We ran r²SCAN on a Ga atom (bonded to 4 O; 3.50 Å from the defect) at interstitial H (charge -1; as a hydroxyl; nearest metals Zn at 2.3 Å, Zn at 2.5 Å, Ga at 2.6 Å, Zn at 2.6 Å and Ga at 2.7 Å) in amorphous InGaZnO4 (remark: such values missed their lab check; a learned potential made the glass; metals trap two of the electrons, and in HSE06 such forms are almost never as stable as charge +1) and found that its ⁷¹Ga QCC (C_Q) is -19.1 MHz and its asymmetry parameter of the nuclear quadrupole interaction is 0.23.